[HSEsol] tetragonal HfZrMo (I4mm, no. 107), (100) surface plane, 5.0 Å thick film: calculated E_gap = 0.00 eV
[r2SCAN+D3(BJ)] CuO (P4/nmm): DOS within ~0.4 eV of EF = 0.467 states/eV per atom
[r2SCAN] triclinic Ga4AsPSb2 (P-1, no. 2): calculated E_gap = 0.00 eV
[B3PW91] orthorhombic Mg2ZnSn5O8 (Pmm2, no. 25): calculated maximum bandgap in the neighbourhood of the Fermi energy = 2.185 eV, calculated energy separation between the highest filled and lowest empty states = 2.185 eV